First-principles data

| formula | symmetry | system | theory | remark | result |
|---|---|---|---|---|---|
| YWN3 | P2_1/m | Ca dopant on an Y site (Ca_Y), 1 of 8 replaced | r²SCAN | - | lattice constant a 5.725 Å; lattice constant b 3.633 Å; lattice constant c 7.951 Å; mean distance from the doped site to its 6 nearest neighbours 2.464 Å; change in volume per atom 0.531 % |
| HfTi3Cu2(110) surface | P4mm | 8.4 Å slab | PBEsol | - | work function 4.04 eV |
| Ca4La | R-3m | (11-20) surface, 5.7 Å film | PBEsol | - | work function 2.87 eV |
| Au5CuSn6(10-10) surface | P-31m | 12.9 Å slab | optPBE-vdW | doubtful: it includes the strain energy of another functional's geometry | surface energy 0.69 J/m2 |
| Ba2CdSe2F2 | P-4m2 | neutral Ba vacancy (V_Ba), supercell of 28 atoms | PBEsol | doubtful | theoretical widest gap near the Fermi level 2.131 eV |
| Zn2Sn2P2BiSb | P1 | - | rMS-RPBEl | - | formation energy -0.03 eV/atom |
| MnFe2PdNi2(110) surface | P4/mmm | 3.7 Å slab | BEEF-vdW | - | theoretical band gap 0.00 eV |
| Rh3GeBi2 | Cmc2_1 | - | MACE-MPA-0 (machine-learned potential) | without LO-TO splitting | highest zone-center phonon 200 cm-1 |
| Fe3RuZn12 | Amm2 | - | PBEsol | not the ground state | volume 12.8 Å³/atom |
| W2Mo2STe7 | P3m1 | Cr substituting for W (next to 6 Te), 1 in 6 | HSE06 | - | theoretical widest gap near the Fermi level 0.527 eV; theoretical gap between filled and empty levels 0.527 eV |
| pilsenite (Bi4Te3) | R-3m | Sr dopant on a Bi site (Sr_Bi) (6-fold site), 1 of 16 replaced | HSE06 | - | substitution energy -2.97 eV |
| W2Mo7Pt3 | Pm | neutral Pt antisite on the W site (Pt_W), pure-element reservoirs, 24-atom supercell | r2SCAN-L | doubtful: it includes the strain energy of another functional's geometry | formation energy -0.88 eV |